DFT results

[GAM] Au₃K₂CsC₆ (space group C2/m, no. 12): ΔEf = 0.2 eV/atom
[PET-OMAD-S+D3(BJ) (machine-learned potential)] GaAlInSe₃ (space group Cm, no. 8): ΔEf = -0.5 eV/atom
[PBEsol] Rh₂Mo (space group Cmcm, no. 63), neutral Rh vacancy (next to 4 Mo and 8 Rh), 36-atom cell, Rh-rich: formation energy = 2.7 eV
[PET-OMAD-S (machine-learned potential)] In₃AuZr₄ (1 1 0) surface (space group P4/mmm, no. 123), 8.8 Å film: γ_surf = 1.4 J/m²
[HSE12] Co₄Zr₃Hf₃Sc₄ (space group P1̄, no. 2): calculated electronic band gap = 0.0 eV
[PET-OMat-S (machine-learned potential)] Pt₂ZrSe₄Te₂ (space group P3m1, no. 156), neutral Zr-on-Pt antisite defect (next to 3 Se and 3 Te), 36-atom cell, from the pure elements (remark: doubtful: it includes the strain energy of another functional's geometry): formation energy = -1.2 eV
[PBEsol] Al₅Ga₃P₅As₃ (space group Cm, no. 8), Si substitutional on Ga (site 3 of 3), 1 in 6: substitutional energy = 1.2 eV
[optB86b-vdW] Al₈CaSr₃ (space group P3m1, no. 156), Ga substitutional on Al (site 1 of 4), 1 in 24: density of states within about 0.4 eV of the Fermi energy = 0.496 states/eV per atom
[r2SCAN] PbCdAg₁₂Mg₁₀ (space group C2/m, no. 12): volume per atom = 19 Å^3/atom
[PBEsol] Ti2SnN (space group P63/mmc), neutral Ti vacancy, 32-atom cell, from the pure elements: formation energy = 2.4 eV
[optPBE-vdW] Al₃PdZr₂ (space group R3̄m, no. 166), Y substitutional on Zr, 1 in 8: substitutional energy = 0.2 eV
[LDA+U] Mn₂GeBr₆ (space group C2/m, no. 12), freestanding sheet, 1 layer: maximum atom-resolved spin moment = 4.594 μ_B
[HSE06] Zn₄Pd₂Pt₃ (101̄0) surface (space group P3̄m1, no. 164), 11.1 Å film: E_vac − EF = 4.8 eV
[r2SCAN] Sc₃S₂ (space group R3̄m, no. 166): density of states within about 0.4 eV of the Fermi energy = 0.756 states/eV per atom
[MACE-MPA-0 (machine-learned potential)] Zr2MnRh (space group P4/mmm): ΔEf = -0.5 eV/atom
[r2SCAN+rVV10] LiMnF4 (space group P21/c), (010) surface, 7.0 Å film: E_vac − E_VBM = 7.5 eV
[HSE06] AlAuS₂ (space group C2/c, no. 15), Hg substitutional on Al, 12.5% Hg: calculated largest gap near EF = 1.336 eV, calculated occupied-unoccupied gap = 0.000 eV
[PBEsol] Ti2ZnO (space group Cmcm): minimum optical phonon frequency ω_min at the Γ point (imaginary modes negative) = 104.2 1/cm
[r2SCAN] InTlCu₂S₄ (space group I4̄, no. 82), Ti substitutional on In, 1 in 4: substitutional energy = -1.4 eV
[PBEsol] Au₂Mg₄Ca (space group P4₂/mnm, no. 136), neutral Mg-on-Au antisite defect, 28-atom cell: density of states within about 0.4 eV of the Fermi energy = 0.429 states/eV per atom
[PBEsol+DMFT] FeYI (space group C2/m, no. 12): max. long-lived d moment (PM state) = 0.728 μ_B, largest instantaneous d-shell magnetic moment = 1.907 μ_B, mass enhancement factor = 1.950
[HSE06] In₃AuNi₂Y₃ (space group P31m, no. 157), La substitutional on Y, 1 in 9: substitutional energy = 0.1 eV
[r2SCAN] α-UH₂O₄, neutral U vacancy, 56-atom cell: average outward displacement of the defect's nearest neighbors = -1.224 angstrom, maximum host-atom displacement Δr_max = 1.418 angstrom
[HSE06] Ti₂La₃N₆, (101)-oriented film, about 8 Å thick (on the ordered crystal's own axes), with Cr for the outermost Ti: net magnetization = 0.1 Bohr magnetons per atom
[HISS+SOC] V₂Se (space group P4/nmm, no. 129), freestanding sheet, 2 layers: calculated electronic band gap = 0.0 eV
[HSE06] Ga₃ZnY₄ (space group Pmm2, no. 25), Si substitutional on Ga (site 3 of 3), 1 in 12: density of states within about 0.4 eV of the Fermi energy = 0.628 states/eV per atom
[revTPSS] AgPd₂RhMg₄ (space group R3̄m, no. 166), neutral Ag-on-Pd antisite defect, 32-atom cell, from the pure elements (remark: doubtful: it includes the strain energy of another functional's geometry): formation energy = 1.0 eV
[LDA] Ru4Rh (space group P-3m1): density of states within about 0.4 eV of the Fermi energy = 0.923 states/eV per atom
[PBEsol] Rh₃TiSc₂ (space group P4/mmm, no. 123): volume per atom = 16 Å^3/atom
[r2SCAN] BiMnCa₂O₆ (space group C2/m, no. 12): cell length a = 9.550 angstrom, b lattice parameter = 5.594 angstrom, unit cell dimension c = 5.629 angstrom, mass per unit volume = 5.869 g cm⁻³, mean nearest-neighbour distance = 2.032 angstrom, β angle of the conventional unit cell = 124.1 deg
[PET-OMAD-S (machine-learned potential)] Ir₂SrGe₂ (space group I4/mmm, no. 139): volume per atom = 19 Å^3/atom
[SOGGA] Pt₂Rh₄Sc₂B (space group I4/mmm, no. 139), neutral Rh-on-Pt antisite defect, 36-atom cell, from the pure elements (remark: doubtful: it includes the strain energy of another functional's geometry): formation energy = 0.6 eV